{"formula": "CsRb2GaAs2", "sg": "Ibam", "xc": "r2SCAN+rVV10", "quadrupole coupling size (Rb) [MHz]": 24.0, "highest NQR line (Rb) [MHz]": 12.6, "field gradient Vzz (Ga) [×10²¹ V/m²]": -1.34, "field gradient's asymmetry (Ga)": 0.55, "quadrupole coupling size (Ga) [MHz]": 5.53, "highest NQR line (Ga) [MHz]": 2.90}
{"formula": "monoclinic intermetallic Pd2Pt4Bi", "sg": "C2/m", "xc": "DFT-r2SCAN", "quadrupole coupling size (Bi) [MHz]": 203, "highest NQR line (Bi) [MHz]": 33.1}
{"formula": "rhombohedral barium calcium rhodium oxide Ba3CaRhO6", "sg": "R-3c", "xc": "DFT-r2SCAN", "quadrupole coupling size (O) [MHz]": 5.93, "highest NQR line (O) [MHz]": 1.78}
{"formula": "KNO3 phase IV", "sg": "Pnma", "xc": "DFT-r2SCAN", "quadrupole coupling size (N) [MHz]": 0.114, "highest NQR line (N) [MHz]": 0.103}
{"formula": "tetragonal intermetallic Pd4Au3In", "sg": "I4/mmm", "xc": "DFT-r2SCAN", "quadrupole coupling size (In) [MHz]": 64.7, "highest NQR line (In) [MHz]": 10.8}
{"formula": "rhombohedral potassium copper osmium oxide K2Cu2OsO6", "sg": "R-3m", "xc": "r2SCAN+U", "quadrupole coupling size (Cu) [MHz]": 57.9, "highest NQR line (Cu) [MHz]": 29.0, "field gradient Vzz (O) [×10²¹ V/m²]": 5.84, "field gradient's asymmetry (O)": 0.01, "quadrupole coupling size (O) [MHz]": 3.62, "highest NQR line (O) [MHz]": 1.08}
{"formula": "hexagonal lanthanum yttrium zinc germanide LaYZn2Ge2", "sg": "P6_3/mmc", "xc": "DFT-r2SCAN", "quadrupole coupling size (Ge) [MHz]": 16.9, "highest NQR line (Ge) [MHz]": 2.82}
{"formula": "tetragonal intermetallic NbVIr2", "sg": "P4/mmm", "xc": "DFT-r2SCAN", "quadrupole coupling size (V) [MHz]": 2.28, "highest NQR line (V) [MHz]": 0.472}
{"formula": "orthorhombic intermetallic NbV2Ga3", "sg": "Cmmm", "xc": "DFT-r2SCAN", "quadrupole coupling size (V) [MHz]": 4.66, "highest NQR line (V) [MHz]": 0.989}
{"formula": "monoclinic Rb2ThI4Br2", "sg": "C2/m", "xc": "r2SCAN+rVV10", "quadrupole coupling size (Th) [MHz]": 1189, "highest NQR line (Th) [MHz]": 352, "field gradient Vzz (I) [×10²¹ V/m²]": -5.83, "field gradient's asymmetry (I)": 0.99, "quadrupole coupling size (I) [MHz]": 96.9, "highest NQR line (I) [MHz]": 25.7}
{"formula": "SrCrF4", "sg": "C2/c", "xc": "r2SCAN+U", "quadrupole coupling size (Cr) [MHz]": 7.21, "highest NQR line (Cr) [MHz]": 3.80}
{"formula": "tetragonal barium aluminum selenide BaAl2Se4", "sg": "I422", "xc": "r2SCAN+rVV10", "quadrupole coupling size (Al) [MHz]": 2.15, "highest NQR line (Al) [MHz]": 0.610, "field gradient Vzz (Se) [×10²¹ V/m²]": -13.3, "field gradient's asymmetry (Se)": 0.39}
{"formula": "tetragonal intermetallic Nb4VGa3", "sg": "I4/mcm", "xc": "DFT-r2SCAN", "quadrupole coupling size (V) [MHz]": 3.57, "highest NQR line (V) [MHz]": 0.764}
{"formula": "tetragonal lanthanum cobalt copper arsenide La2CoCu3As4", "sg": "P-4m2", "xc": "DFT-r2SCAN", "quadrupole coupling size (Co) [MHz]": 117, "highest NQR line (Co) [MHz]": 25.1}
{"formula": "CaLaFeVO6", "sg": "Pc", "xc": "r2SCAN+U", "quadrupole coupling size (La) [MHz]": 46.8, "highest NQR line (La) [MHz]": 9.16, "field gradient Vzz (Fe) [×10²¹ V/m²]": 2.56, "field gradient's asymmetry (Fe)": 0.13, "field gradient Vzz (V) [×10²¹ V/m²]": 5.20, "field gradient's asymmetry (V)": 0.12}
{"formula": "SrCaAg2Cl6", "sg": "R3", "xc": "r2SCAN+rVV10", "quadrupole coupling size (Ca) [MHz]": 0.138, "highest NQR line (Ca) [MHz]": 0.029}